[SevenNet-l3i5 (machine-learned potential)] TiTaRuCo (space group Pmmm), W substituting for Ta, 1 in 8: substitution energy = 0.65 eV
[rVV10] Hf2S3Se (space group P21/m), isolated sheet, thickness of 2 layers: cleavage energy Ecl = 0.38 J/m^2
[GAM] Mn2NiO8, Ru substituting for Mn in a sheet, 1 in 6 (remark: doubtful): work function = 7.39 eV
[PET-OMat-S (machine-learned potential)] purple plague (AuAl2) (space group Fm-3m), V substituting for Au, 1 in 8: substitution energy = 2.57 eV